With r2SCAN, we obtain for Sr2AuSn3 (space group Cm) a permittivity at 633 nm (ε1) of 2.1 and a permittivity at 633 nm (ε2) of 20. Calculations on MoRh<sub>2</sub>Pt<sub>2</sub> (space group C2/m) with r2SCAN yield a permittivity at 633 nm (ε1) of -17 and a permittivity at 633 nm (ε2) of 53. Calculations on K<sub>2</sub>TeCl<sub>5</sub> (space group Cmcm) with r2SCAN+rVV10 yield a permittivity at 633 nm (ε1) of 2.0 and a permittivity at 633 nm (ε2) of 0.11. With r2SCAN, we obtain for CaPdCu<sub>2</sub>Ga<sub>4</sub> (space group R-3m) a permittivity at 633 nm (ε1) of -3.3 and a permittivity at 633 nm (ε2) of 12. Calculations on MgIn<sub>2</sub>Sn<sub>5</sub> (space group Imm2) with r2SCAN yield a permittivity at 633 nm (ε1) of -41 and a permittivity at 633 nm (ε2) of 23. Calculations on La<sub>6</sub>Zn<sub>5</sub> (space group Immm) with r2SCAN yield a permittivity at 633 nm (ε1) of -6.8 and a permittivity at 633 nm (ε2) of 21. Calculations on Pt2InBi (space group P-6m2) with r2SCAN yield a permittivity at 633 nm (ε1) of -7.8 and a permittivity at 633 nm (ε2) of 23. Calculations on Sr<sub>4</sub>AuBi<sub>2</sub>Sb<sub>2</sub> (space group C2/m) with r2SCAN+rVV10 yield a permittivity at 633 nm (ε1) of 14 and a permittivity at 633 nm (ε2) of 14. With r2SCAN, we obtain for Cu<sub>3</sub>Ag<sub>2</sub>Au<sub>4</sub> (space group C2/m) a permittivity at 633 nm (ε1) of -11 and a permittivity at 633 nm (ε2) of 5.3. Calculations on WNi<sub>4</sub>Ir (space group F-43m) with r2SCAN yield a permittivity at 633 nm (ε1) of -8.2 and a permittivity at 633 nm (ε2) of 40. Calculations on Ni<sub>6</sub>ZnGa (space group P4/mmm) with r2SCAN yield a permittivity at 633 nm (ε1) of -12 and a permittivity at 633 nm (ε2) of 22. With r2SCAN, we obtain for CuFeS<sub>4</sub> (space group P2/m) a permittivity at 633 nm (ε1) of 8.0 and a permittivity at 633 nm (ε2) of 9.4. Calculations on LaZrSb (space group P4/nmm) with r2SCAN+rVV10 yield a permittivity at 633 nm (ε1) of 4.5 and a permittivity at 633 nm (ε2) of 13. Calculations on Sc<sub>4</sub>Rh<sub>2</sub>CuIn (space group R-3m) with r2SCAN yield a permittivity at 633 nm (ε1) of -0.39 and a permittivity at 633 nm (ε2) of 6.6. With r2SCAN, we obtain for Au<sub>2</sub>TiSn (space group P4/mmm) a permittivity at 633 nm (ε1) of 4.4 and a permittivity at 633 nm (ε2) of 22. Calculations on Sr<sub>2</sub>IrZn<sub>3</sub> (space group Fmmm) with r2SCAN yield a permittivity at 633 nm (ε1) of -2.0 and a permittivity at 633 nm (ε2) of 9.5. Calculations on Ag<sub>3</sub>In<sub>3</sub>Ga<sub>8</sub> (space group Immm) with r2SCAN yield a permittivity at 633 nm (ε1) of -34 and a permittivity at 633 nm (ε2) of 30. With r2SCAN, we obtain for ScAuGa (space group Pnma) a permittivity at 633 nm (ε1) of 1.3 and a permittivity at 633 nm (ε2) of 17. With r2SCAN, we obtain for LaIrAuGa2 (space group P4/nmm) a permittivity at 633 nm (ε1) of -6.9 and a permittivity at 633 nm (ε2) of 17. Calculations on CuZnAl (space group Pnma) with r2SCAN yield a permittivity at 633 nm (ε1) of -13 and a permittivity at 633 nm (ε2) of 17. With r2SCAN, we obtain for Co<sub>8</sub>MnS<sub>8</sub> (space group Fm-3m) a permittivity at 633 nm (ε1) of -2.2 and a permittivity at 633 nm (ε2) of 19. With r2SCAN, we obtain for Zr<sub>2</sub>InN (space group Cmcm) a permittivity at 633 nm (ε1) of 1.2 and a permittivity at 633 nm (ε2) of 16. With r2SCAN+rVV10, we obtain for Bi<sub>2</sub>SbTe<sub>3</sub> (space group P-3m1) a permittivity at 633 nm (ε1) of -0.18 and a permittivity at 633 nm (ε2) of 62. Calculations on LaCu<sub>2</sub>GaGe (space group P4/nmm) with r2SCAN yield a permittivity at 633 nm (ε1) of -1.4 and a permittivity at 633 nm (ε2) of 14. Calculations on Cr<sub>2</sub>Ni<sub>9</sub>Ge (space group P4/mmm) with r2SCAN yield a permittivity at 633 nm (ε1) of -11 and a permittivity at 633 nm (ε2) of 31. With r2SCAN, we obtain for Rh3Si (space group Pnma) a permittivity at 633 nm (ε1) of -4.8 and a permittivity at 633 nm (ε2) of 30. Calculations on La<sub>4</sub>CoPdI<sub>2</sub> (space group P2/m) with r2SCAN+rVV10 yield a permittivity at 633 nm (ε1) of 4.3 and a permittivity at 633 nm (ε2) of 7.7. With r2SCAN, we obtain for LaNiPdSb2 (space group P4/nmm) a permittivity at 633 nm (ε1) of 0.81 and a permittivity at 633 nm (ε2) of 16. With r2SCAN, we obtain for YCu2Zn3 (space group P6/mmm) a permittivity at 633 nm (ε1) of -10 and a permittivity at 633 nm (ε2) of 8.0. Calculations on Ba<sub>8</sub>PdAu<sub>2</sub>N (space group Cmmm) with r2SCAN yield a permittivity at 633 nm (ε1) of -2.9 and a permittivity at 633 nm (ε2) of 7.5. Calculations on Ru<sub>2</sub>I<sub>5</sub>Br (space group Amm2) with r2SCAN+rVV10 yield a permittivity at 633 nm (ε1) of 9.4 and a permittivity at 633 nm (ε2) of 5.9. With r2SCAN, we obtain for Sc4MgIr2Cu (space group R-3m) a permittivity at 633 nm (ε1) of 2.3 and a permittivity at 633 nm (ε2) of 12.